Calculations on an ultrathin sheet of ordered W$_{0.75}$Mo$_{0.25}$S$_{2}$ with GGA-PBE yield an electron affinity of 3.74 eV.

Calculations on a sheet of GeSb2Se4 with HSE03 (remark: doubtful) yield an electron affinity of 4.65 eV.

With GGA-PBE, we obtain for an ultrathin sheet of SnCdS$_{2}$ (remark: doubtful) an electron affinity of 3.88 eV.

Calculations on an ultrathin sheet of ordered W$_{0.5}$Mo$_{0.5}$S$_{2}$ (uniaxially strained by +2% along a shortest lattice vector) with GGA-PBEsol yield an electron affinity of 4.12 eV.

With GGA-PBE, we obtain for a sheet of InSbS3 (remark: doubtful) an electron affinity of 5.27 eV.

Calculations on a sheet of WO2 with GGA-PBE yield an electron affinity of 5.02 eV.

Calculations on an ultrathin sheet of Sb$_{2}$Se$_{2}$Te (+1.5% in-plane uniaxial strain perpendicular to the shortest lattice vector) with HSE06@PBE yield an electron affinity of 4.59 eV.

With r²SCAN, we obtain for a sheet of InTe an electron affinity of 3.76 eV.

Calculations on an ultrathin sheet of BiSbTe$_{3}$ with rSCAN yield an electron affinity of 4.28 eV.

With PBE+D3(BJ), we obtain for an ultrathin sheet of InOCl (strained -1.2% along both in-plane axes) an electron affinity of 5.01 eV.

Calculations on an ultrathin sheet of PtSe$_{2}$ with GGA-PBE yield an electron affinity of 4.27 eV.

With RPBE+D3, we obtain for a sheet of InSbSeTe2 (on the lattice of BiSbSeTe2) (remark: doubtful) an electron affinity of 4.30 eV.

With HSE06+D3(BJ), we obtain for a sheet of Al2NCl (+1.5% biaxial strain in its plane) an electron affinity of 2.51 eV.

Calculations on a sheet of BiAsSTe2 with DFT-LDA (remark: doubtful) yield an electron affinity of 4.36 eV.

With HSE06@PBE, we obtain for a sheet of WTe2 (+0.75% biaxial strain in its plane) (remark: doubtful: the step to a band edge, which was taken from another method's bands, may not hold here) an electron affinity of 3.34 eV.

With PW91, we obtain for an ultrathin sheet of ScTeCl (uniaxially strained by +2% along a shortest lattice vector) an electron affinity of 4.96 eV.

Calculations on an ultrathin sheet of ordered In$_{0.75}$Ga$_{0.25}$Se with HSE06@PBE (remark: doubtful) yield an electron affinity of 4.34 eV.

Calculations on an ultrathin sheet of ordered VSe$_{1.5}$Te$_{0.5}$ with HSE (remark: doubtful: the run may have ended in a false, metastable or unconverged electronic or spin state) yield an electron affinity of 4.82 eV.

Calculations on an ultrathin sheet of ordered H$_{2}$Mg$_{0.5}$Cd$_{0.5}$O$_{2}$ (strained +4% along both in-plane axes) with r²SCAN yield an electron affinity of 1.39 eV.

Calculations on a sheet of CrSBr (+2.4% uniaxial strain in its plane, at right angles to a shortest lattice vector) with HSE yield an electron affinity of 5.48 eV.

With GGA-PBEsol, we obtain for an ultrathin sheet of ScGe$_{2}$SbS$_{5}$ (strained +1% along both in-plane axes) (remark: doubtful) an electron affinity of 5.74 eV.

With GGA-PBE, we obtain for a sheet of Sn2SSe (remark: doubtful) an electron affinity of 3.35 eV.

With GGA-PBE, we obtain for an ultrathin sheet of ordered BiBr$_{1.5}$I$_{1.5}$ (remark: doubtful) an electron affinity of 4.07 eV.

Calculations on an ultrathin sheet of GeBi$_{2}$Te$_{4}$ with HSE06@PBE (remark: doubtful) yield an electron affinity of 4.13 eV.